Computed values

Formula & Symmetry & System & Method & Theoretical band-gap energy [eV] \\
\hline
C2 Ge1 Sc6 Si1 & #225 & +1.6% (001) biaxial strain & r²SCAN & 0.00 \\
In1 Pd10 Zn1 & #12 & - & HSE06 & 0.00 \\
As1 Mn1 V1 & #129 & - & PBEsol+DMFT & 0.00 \\
InTaO4 & C2/m & on the lattice of InVO4 & r²SCAN & 4.32 \\